Calculated properties

GeSe2Sr (#62), carriers: electrons by HSE06 -> smallest vertical energy difference, up to 5 eV, between the electron band and the next band near the conduction band edge in HSE06 0.06 eV
ordered Ba3Sb0.5P1.5 (#11) by HSE06 -> smallest vertical energy difference, up to 5 eV, between the electron band and the next band near the conduction band edge in HSE06 0.12 eV